{"formula": "bare Ru(0001)", "case": "surface Ru atom (bonded to H and 9 Ru, and to C of the adsorbate; level with the adsorbate-free surface's top heavy atom; one of 2 alike) beside intact adsorbed MgCp2, coverage 0.99 per nm²", "xc": "r2SCAN ΔSCF on r2SCAN+rVV10 geometries", "remark": "its lab check passed, but had no case like this; partly dissociated, with a bond stretched by over 18%", "Ru 3d5/2 BE (vs. EF, one-point calibration to experiment) [eV]": 279.71, "Ru 3d5/2 binding energy shift relative to the substrate peak [eV]": -0.28, "Ru 3d5/2 XPS shift due to initial-state effects, measured from the substrate's own peak [eV]": -0.26, "Ru 3d5/2 core-level shift from the substrate line (final-state part only) [eV]": -0.02}